Simulation summary

When Sc₆P₂S₃O (P1̄) is calculated with LDA, the density of states within about 0.4 eV of the Fermi level is 0.405 states/eV per atom.
We ran r²SCAN on tantalum at the silver position in L12 Ag₃In (1 out of 24) and found that its density of states within about 0.4 eV of the Fermi level is 0.296 states/eV per atom.
We ran HSE06 on the CsAuTeSe₂ (001) surface (C2/c) (7.3 Å thin film) and found that its mean distance to the nearest neighbour is 2.683 Å, its distance between the film's outermost nuclei is 6.582 Å and its shortest distance between two atoms is 2.411 Å.
When the (100) surface of SrMoO4 (Cmcm) (7.6 Å film) is calculated with HSE12, the calculated smallest direct gap is 6.381 eV.
When CaMgW₂O₈ (I4̄) is calculated with MACE-MPA-0 (machine-learned potential) (remark: doubtful: the cell and its end members may not have kept one structure), the energy of mixing from CaWO4 and MgWO4 in the I41/a structure is 23.40 meV/atom.
When a neutral yttrium vacancy (site 3 of 4) in Y₄MnGe₈ (Pmm2) (26-atom cell, chemical potentials of the pure elements) is calculated with r²SCAN (remark: doubtful), the formation energy is 4.7 eV.
We ran vdW-DF2 on neutral antisite tellurium on the cobalt sublattice in Sc₅Co₂Te (Fmmm) (32-atom cell, chemical potentials of the pure elements) and found that its formation energy is 0.2 eV.
We ran v2-sregTM on bismuth at the aluminum position in B8 AlAs (6.25% Bi-doped) and found that its density of states within about 0.4 eV of the Fermi level is 0.221 states/eV per atom.
We ran HSE06 on the Y₂PtTe (112̄0) surface (R3̄m) (6.1 Å thin film) and found that its electron affinity is 3.1 eV.
When Sn₃Si₅C₆Ge₂ (P1) is calculated with MS-B86bl, the density of states within about 0.4 eV of the Fermi level is 0.144 states/eV per atom.
When the ZrTi₄ (001) surface (I4/m) (8.3 Å thin film) is calculated with r²SCAN, the surface energy is 1.7 J/m².
When the (100) surface of IrIn (C2/m) (6.5 Å film) is calculated with HSE06 (remark: doubtful: the cells may differ in a second way, such as a distortion that only some of them made, so their differences needn't come from the stated change), the work function is 4.1 eV.
We ran LDA on the Ta₂CN (112̄0) surface (P6̄m2) (7.4 Å thin film) and found that its density of states within about 0.2 eV of the Fermi level is 0.601 states/eV per atom.
When silver at the iron position (next to 4 B, 8 Co, 1 Fe and 2 Ni) in Fe₃Co₄NiB₄ (Cmm2) (1 out of 9) is calculated with HSE06 (remark: doubtful: it includes the strain energy of another functional's geometry), the substitution energy is 2.8 eV.
We ran PBEsol on a neutral Te vacancy (site 2 of 2) in Y8CGe3Te4 (R-3m) (32-atom cell, from the pure elements) and found that its formation energy is 3.6 eV.
When the SrMgIn₃ (100) surface (I4̄m2) (9.3 Å thin film) is calculated with PBEsol, the work function is 3.7 eV.
When Ba₂Au₄Ga₃Sn (P4̄m2) is calculated with r²SCAN+SOC, the density of states within about 0.4 eV of the Fermi level is 0.447 states/eV per atom.
We ran HISS on Ta₃W₅C₃N₅ (Pm) and found that its density of states within about 0.4 eV of the Fermi level is 0.324 states/eV per atom.
We ran PBEsol on pyrite-type GeN2 (Pa-3) and found that its volume is 9 Å³ per atom.
When the ZrNb₄Mn₅ (110) surface (P4/mmm) (8.6 Å thin film) is calculated with MS-PBEl, the work function is 4.3 eV.
We ran r²SCAN on In₂MnTi₂S₆ (C2/m) and found that its density of states within about 0.4 eV of the Fermi level is 0.329 states/eV per atom, its spin polarisation near the Fermi level is 13.62 % and its largest spin moment on one atom is 4.278 μB.
When YScSb₂ (Pmmn) is calculated with PBEsol, the elastic Debye temperature is 278.1 K.
We ran PBEsol on Sr₈Pd₅Au (I4̄) and found that its elastic constant C33 is 72.17 GPa, its elastic constant C44 is 10.19 GPa and its Poisson's ratio (Hill average) is 0.321.
When the (11-20) surface of Hf6InN (R-3) (12.6 Å film) is calculated with r²SCAN+SOC (remark: doubtful: it includes the strain energy of another functional's geometry), the surface energy is 2.1 J/m².